Computed values

Within r²SCAN+rVV10, trigonal GST-225 is found to have a states at the Fermi level of 0.058 per eV per atom.
NaPbInF6 (space group P42nm) was studied in r²SCAN shifted to the HSE06 gap, where its onset of direct absorption at 1 per μm equals 6.05 eV, its calculated onset above band gap equals 0.03 eV, its onset of direct absorption at 10 per μm equals 6.07 eV, its direct absorption at 589 nm equals 0.00 per μm and its efficiency of an ideal solar cell 0.5 μm thick by direct absorption equals 0.0 %.